HISS gives an N vacancy near the interface of SiO2 on Si3N4 (model 2) (6.3 Å into the amorphous Si3N4 from interface 2, at a site bonded to 3 Si) (remark: one site in one model; the same calculation in HSE06 missed its lab check) a defect level (+2/+1) above EV of a-Si3N4 of 1.47 eV, a defect level (+1/0) above EV of a-Si3N4 of 1.96 eV and a defect level (0/-1) above EV of a-Si3N4 of 3.25 eV.

LDA gives Y-doped wurtzite Al0.67Sc0.33N with Y on 16.7% of cation sites ((0001) film at +1% biaxial strain, one quasi-random Al24Sc16Y8N48 cell, uniform polarization reversal through the layered hexagonal structure) a Ps along c (ΔP/2) of 73.9 μC/cm2.

optB86b-vdW on r²SCAN geometries predicts that K_Rh in rhodium silicide (RhSi) in Pnma (remark: not checked against measurements) has a heat of solution of potassium (references: bulk K and bulk Rh) of 5.64 eV.

TASK on r²SCAN geometries predicts that Zn2SnO4 (P4122) with Si on 6.25% of the Zn sites (1.5×10²¹ cm⁻³) (periodic array of neutral dopants, site beside 4 O, at the undoped r2SCAN lattice, site symmetry 2, no spin-orbit coupling) (remark: not checked against measurements; another form is close in energy, and other methods may prefer it) has an Ω_cell × rms electron–dopant matrix element Mkk′ for k and k′ 0.81 Å⁻¹ apart at 1.69 eV from the band edge of 9 eV Å³.

harmonic transition-state theory on rev-vdW-DF2 predicts that the reaction CH3CH2I* → CH3CHI* + H* on Ru(0001) precovered with 1.3 dmbd per nm² (1.59 nm² cell, dmbd: 2,3-dimethylbutadiene) (remark: this method missed its lab check on clean surfaces' barriers; any barrier to entering the layer is left out; only an estimate, as no saddle converged; further bonds break past the saddle) has a log10 of the reactive sticking probability at 300 °C, assuming no blocking by the layer of -3.1.

r²SCAN on HSE06 geometries predicts that Ga on Si's site next to O on C's site in 4H-SiC in P63mc (4H polytype, charge 0, spin 1/2, on the hexagonal site of Si and the quasi-cubic site of C, about C1 symmetry, nucleus: Si with 4 C at 1.88 to 1.90 Å, 2.88 Å from the atom with the most spin) has a Voronoi spin population of the atom of 0.035 electrons.

B3LYP-D4/C-PCM gives the aqueous SiH(SiH3)2–Cl + F⁻ reaction (Si–Cl scission, cluster model of Si after halogen etching) (3 further explicit waters, etchant at 1 mol/L, associative path) (remark: this method missed its lab check; rough, as its top isn't a saddle) a ΔG at 25 °C from the lower to the upper of the two points defining the ωB97M-V barrier of 44.9 kJ/mol.

r²SCAN predicts that an In atom (with a share of the trapped electrons; neighbours O at 2.10, 2.10 and 2.14 Å; nearest metal In at 2.84 Å; 1.42 Å from the defect) at an O vacancy (charge 0; the missing O was bonded to 4 In; nearest metals In at 1.4 Å, In at 2.0 Å, In at 2.4 Å, In at 2.8 Å and Zn at 3.7 Å) in amorphous In-Zn mixed oxide with a molar In-to-Zn ratio of 2:1 (remark: a learned potential made the glass) has a defect-induced increase in the s-electron population of the atom's sphere of 0.14.

LAK on r²SCAN geometries gives an O atom (bonded to 3 In; 2.75 Å from the defect) at interstitial H (charge -1; as a hydroxyl; nearest metals In at 2.7 Å, In at 2.8 Å, Zn at 2.9 Å, In at 3.2 Å and In at 3.3 Å) in amorphous multicomponent oxide with In, Ga and Zn cations in a mole ratio of 10:1:1 (remark: such values missed their lab check; a learned potential made the glass; it may ionize in a larger cell; metals trap two of the electrons, and in HSE06 such forms are almost never as stable as charge +1) a nuclear quadrupole coupling constant C_Q of ¹⁷O of 3.84 MHz.

r²SCAN-D4/SMD//B3LYP-D4 gives the reaction NH2OH + Si(SiH3)4 → Si(ONH2)(SiH3)3 + SiH4 in aqueous solution (undissociated molecules at 1 mol/L in pure water, no explicit solvent) (remark: checked against only a few measurements) a Gibbs free energy of reaction at 25 °C of -35.8 kJ/mol.

PBE0-D3(BJ)//ωB97X-D3(BJ) predicts that gaseous Ru(CO)(tBu-dad) (name: carbonyl(1,4-di-tert-butyl-1,4-diazabutadiene)ruthenium) (remark: not checked against measurements; a ground state's spin is unsure) has a vertical ionisation energy (VIE) of 6.24 eV, an adiabatic ionization energy (rearranged cation) of 5.96 eV, an electron affinity at the fixed neutral geometry of 0.30 eV and an electron affinity (adiabatic) of 0.87 eV.

r²SCAN ΔSCF on r²SCAN+rVV10 geometries gives a surface Ge atom (bonded to 3 Ge, and to Cl of the adsorbate; 0.6 Å below the adsorbate-free surface's top heavy atom) beside intact adsorbed ZrCl4 on clean Ge(100)-p(2×2) with buckled dimers (coverage 0.78 per nm²) (remark: its lab check passed, but had no case like this; a 3p hole stands in for the 3d one) a Ge 3d5/2 core ionization energy (relative to the vacuum level of the surface with no adsorbate, calibrated using one experimental peak) of 34.26 eV, a Ge 3d5/2 core-level shift with respect to the substrate line of 0.46 eV, a Ge 3d5/2 CLS in the initial-state approximation, relative to the substrate peak of 0.40 eV and a final-state component of the Ge 3d5/2 CLS (referenced to the substrate line) of 0.06 eV.

PBEsol ΔSCF on r²SCAN+rVV10 geometries gives an N atom (in C4H13N2Si; bonded to 2 C and Si, and to Zr of the surface) of the adsorbed product of the step O-H* + SiH(NMe2)3 → O-SiH(NMe2)2* + HNMe2 on (-111)-oriented monoclinic ZrO2 after surface hydroxylation (4.5 × 10¹⁴ OH/cm² in bridging sites) (coverage 0.75 per nm²) (remark: its lab check passed, but had no case like this; the product may have lower forms) a N 1s core ionization energy (relative to the vacuum level of the surface with no adsorbate, calibrated using one experimental peak) of 403.89 eV.

DD-PBE0 on r²SCAN geometries gives an added Pt atom in a-Si2N2O (charge +1, Fermi level at mid-gap, mean over cells' lowest sites) (remark: not checked against measurements; a learned potential made the glass; the guest binds to a flaw of the glass in some cells) a solution energy relative to an isolated Pt atom of -1.97 eV.

r²SCAN on r²SCAN+rVV10 geometries gives intact adsorbed Ru(EtCp)2 on bare Pd(111) surface (coverage 0.95 per nm²) (remark: partly dissociated, with a bond stretched by over 18%) a work function after adsorption of 3.54 eV.

PBE0-D3(BJ)//ωB97X-D3(BJ) gives the gas-phase protolysis Ni(CH2CHCH2)Cp + PH3 → Ni(CH2CHCH2)(PH2) + CpH (remark: the same calculation in ωB97M-V missed its lab check on activation energies; the saddle lies below the separated products) a H(TS) − H(separated reactants) at 298 K on the singlet (S = 0) surface of 67.9 kJ/mol.